First-principles data

compound; space group; method; result
ordered Hf0.5Zr1.5GeC; No. 156; DFT (r2SCAN); "Bader partial charge averaged over Hf sites 1.74 e; Bader partial charge averaged over Zr sites 1.66 e; Bader partial charge averaged over Ge sites -1.17 e; Bader partial charge averaged over C sites -2.19 e"
Sr5MnS6; No. 12; r2SCAN+rVV10; "Bader partial charge averaged over Sr sites 1.51 e; Bader partial charge averaged over Mn sites 1.30 e; Bader partial charge averaged over S sites -1.48 e"